DFT results

Calculations on the complex formed by a Zr dopant on a Ga site and a C dopant on an O site in β-gallia (C2/m) (charge -1, on the Ga site with 6 O at 1.94 to 2.08 Å and the O site with 4 Ga at 1.87 to 2.08 Å, atom: Zr with 5 O at 2.02 to 2.30 Å and 1 C at 2.10 Å, part of the defect) with r2SCAN ΔSCF (remark: such values missed their lab check, which had only other elements) yield a core-level Zr 3d binding-energy shift (relative to Zr on Ga's site at charge +1) of -2.12 eV, an initial-state part of the Zr 3d shift (relative to Zr on Ga's site at charge +1) of -1.79 eV and a final-state (screening) part of the Zr 3d shift (relative to Zr on Ga's site at charge +1) of -0.33 eV.

Calculations on Au on Si's site next to Ge on Si's site in diamond cubic Si (Fd-3m) (charge +1, spin 1, about Cs symmetry, nucleus: Si with 3 Si at 2.34 to 2.37 Å and 1 Au at 2.43 Å, 2.43 Å from the atom with the most spin, mean of 2 alike) with PBEsol on HSE06 geometries (remark: the ground state is unsure) yield a net spin on the atom (in its Voronoi cell) of 0.191 electrons.

With HISS, we obtain for Al_Si near the SiO2/Si(001) interface (3.6 Å into the Si from interface 1) (remark: one site in one model; one charge is only metastable; the same calculation in HSE06 missed its lab check) a transition level above valence band of Si (+1/0) of -0.15 eV.

With PBEsol, we obtain for the band of the rock of CH3 bonded to Si (mixed with the antisymmetric Si-C stretch of CH3 bonded to Si; the 2nd highest in wavenumber of 3 such; 2 modes per cell) at the reacting site after the step O-H* + SiMe3(NMe2) → O-SiMe3* + HNMe2 on α-quartz SiO2(0001) with 9.7 geminal silanols per nm² (1.4 nm² cell) (remark: such values missed their lab check in r2SCAN+rVV10; the product may have lower forms) a harmonic wavenumber (intensity-weighted mean) of 742 cm-1.

Calculations on a Zn atom (neighbours O at 1.94, 2.04 and 2.05 Å; H at 1.61 Å; nearest metal Zn at 3.05 Å; 1.61 Å from the defect) at two interstitial H from a split H2 (charge 0; as one H on metal and a hydroxyl; the metals nearest to either H are Zn at 1.6 Å, Zn at 2.4 Å, Zn at 2.4 Å, Zn at 2.5 Å and In at 2.6 Å) in amorphous In-Zn-O with In:Zn = 1:2 with LAK on r2SCAN geometries (remark: such values missed their lab check; a learned potential made the glass) yield a quadrupole coupling C_Q of ⁶⁷Zn of -17.9 MHz and a field-gradient asymmetry η of 0.66.

Calculations on hafnium at the coincidence-lattice interface between Mo(110) and bcc Ta(110) (substituting on the most compressed Mo site, one solute atom per 0.63 nm², matched at 9:8 surface cells, rotated by 19.5°, Ta strained by 1.1% and 1.1%) with r2SCAN (remark: not checked against measurements; an idealized interface, with no sites tried inside the Ta; an atom of the conductor has entered the other material) yield a segregation energy from a substitutional site in bulk Mo (negative if bound) of 0.15 eV.

With RPBE ΔSCF on r2SCAN+rVV10 geometries, we obtain for an F atom (in F4Mo; bonded to Mo; one of 2 alike) of reacted MoF6 (split into F4Mo (on Ta) and 2 × F (on Ta)) on bare θ-TaN(0001), ending in Ta (coverage 1.12 per nm²) (remark: not checked against measurements; the surface is metastable, as it has a lower form; other products may be lower) a core-level F 1s binding-energy shift (relative to F bonded to Mo in gaseous MoF6, after adding the adsorbate-free surface's work function) of -3.97 eV.

Calculations on SiH2Cl2 on an otherwise clean Nb(110) surface (coverage 0.81 per nm², intact) with rev-vdW-DF2 (remark: the same calculation in r2SCAN+rVV10 missed its lab check; at best metastable, as a reacted form is lower in r2SCAN+rVV10) yield an adsorption energy (negative if bound) of -2.06 eV.

Calculations on the aqueous cleavage of the Si-H bond of Si-H on the dimer of a nine-atom cage cut from Si(100) and capped with H (a cluster model of silicon) by OH⁻ with N(CH3)4⁺ (3 further explicit waters, etchant at 1 mol/L, its parts already together, associative path) with LC-ωPBE-D3(BJ)/SMD//B3LYP-D4 (remark: this method missed its lab check) yield a Gibbs energy of the reactant complex relative to the separated reactants (25 °C) of 20.1 kJ/mol, a Gibbs energy of the first transition state relative to the separated reactants (Si-O forms, 25 °C) of 50.4 kJ/mol, a Gibbs energy of the intermediate relative to the separated reactants (adduct, 25 °C) of 31.3 kJ/mol, a Gibbs energy of the second transition state relative to the separated reactants (Si-H breaks and H transfer, 25 °C) of 70.7 kJ/mol and a Gibbs energy of the product complex relative to the separated reactants (25 °C) of -59.1 kJ/mol.

Calculations on the etch step (*Ge)2(*SiF)GeF → the surface without it + GeF2(g) (GeF2 leaving, with its neighbour's F; once the site has reacted with 1 F2) on Si0.5Ge0.5(100) p(2×2), clean, with buckled (asymmetric) dimers (1.22 nm² cell) with HSE06-D3(BJ)//r2SCAN+rVV10 (remark: not checked against measurements; for the first to leave a perfect terrace; it's only for a move to another site; one random arrangement of the alloy; other bonds change too) yield a reaction energy (to the adsorbed products, before desorption) of 3.79 eV.

With r2SCAN-D4/SMD//B3LYP-D4, we obtain for In–O bond scission in InCl2(H2O)-OIn(OH)2(H2O), a molecular model of In2O3, via acidic hydrolysis with H3O⁺ in water (3 further explicit waters, etchant at 1 mol/L, hydrolysis) (remark: this method missed its lab check; includes the metal's uptake of water; the metal may hold too few waters; forms with a further bridge, which can be much lower, were left out) a Gibbs energy of the reactant complex relative to the separated reactants (25 °C) of -84.8 kJ/mol, a Gibbs energy of the transition state relative to the separated reactants (In-O breaks, 25 °C) of -51.1 kJ/mol and a Gibbs energy of the product complex relative to the separated reactants (25 °C) of -50.5 kJ/mol.

Calculations on In on Pb's site in galena (PbS) (Fm-3m) with DD-RSH-CAM + a hydrogenic model with r2SCAN's band mass (remark: spin-orbit coupling matters here, and is left out; this method missed its lab check) yield a transition level above valence band (+1/0) of 0.59 eV and a transition level below conduction band (+1/0) of 0.00 eV.